DFT results

crystal & case & method & remark & passivation reaction energy relative to N₂ molecules, with the Fermi level at SnO midgap (negative if exothermic) [eV] & reaction energy of passivation by NH₃ with 3/2 H₂ released (negative if exothermic), E_F at mid-gap of SnO [eV] \\
\hline
O vacancy with added N near the interface of amorphous Al₂O₃ on SnO(001) & 1.1 Å into the a-Al₂O₃ from interface 1 & HISS & one site in one model; not checked against measurements & -1.57 & -0.34 \\